formula, space group, system, method, remark, result, experimental value
TiPt₂S₂Se₄, P3̄m1, ε_biax = +2% in the (0001) plane, r2SCAN+D3(BJ), -, lattice parameter a 3.702 Å; lattice parameter c 15.95 Å; density 7.174 g/cc; average nearest-neighbor distance 2.501 Å; minimum distance from Pt to its nearest neighbors 2.502 Å; longest Pt–neighbour distance in the first coordination sphere 2.511 Å, -
Tl₂Te, P3̄m1, -, HSE, -, computed bandgap 0.40 eV, -
CrCu₂, I4/mmm, -, PBEsol+DMFT, not the ground state, long-time d-shell moment in the paramagnet (maximum over sites) 0.736 Bohr magnetons; highest instantaneous on-site magnetic moment of the d electrons 2.217 Bohr magnetons; quasiparticle mass enhancement 1.543, -
ZnTe, P4₂/mnm, +1.5% [110]/[001] shear strain, HSE, -, computed smallest valence-to-conduction band gap at the same k-point 2.233 eV; median energy of optical transitions 5.360 eV; strain energy E_s 0.404 meV atom⁻¹; shear stress τ 0.277 GPa, "unstrained ZnTe (sphalerite, F-43m): band gap 2.2 eV"
Mg₄Li₃Ge, R3̄m, -, HSE, -, computed bandgap 0.00 eV, -
CdSnSTe, P2₁/m, -, GGA-PBEsol, -, computed bandgap 0.00 eV, -
B₂AsN, R3m, -, r²SCAN, doubtful: the cell is unstable against strain in DFT, C11 230.0 GPa; C12 222.6 GPa; C13 72.53 GPa; C33 549.5 GPa; C44 119.3 GPa, -
Cd₂Ge₃O₈, C2/m, -1.2% [100] uniaxial strain, r²SCAN, -, longest O–neighbour distance in the first coordination sphere 2.014 Å; mean transverse strain ε_trans 0.348 %, -
CsGeH, P21/m, -, r²SCAN, -, ΔE_f -0.22 eV atom⁻¹, -
TaWV₂S₈, Pmm2, NM calculation, BEEF-vdW, doubtful: it includes the strain energy of another functional's geometry, relative energy vs. FM start 52.85 meV per V atom, -
CeMnFeGe2, I-4m2, -, r2SCAN+SOC, -, computed bandgap 0.00 eV, -
C₁₂H₂₄N₂S₂, P1̄, pressurized to 1.5 GPa, rVV10, -, volume 8.0 Å^3/atom, -
Nb2O5, Pnma, -, HSE, -, computed bandgap 4.32 eV, Nb2O5 (phase not stated): band gap 3.49 eV (approximate)
ScGeSbS₄, R3m, -, r2SCAN+rVV10, -, m_e* 0.96 m_0, -
VCoGe, Pnma, +2% biaxial strain in the (100) plane, r²SCAN, -, volume 12.8 Å^3/atom, -
ScPt₅Sb, P4/mmm, -, r²SCAN, -, volume 17.3 Å^3/atom, -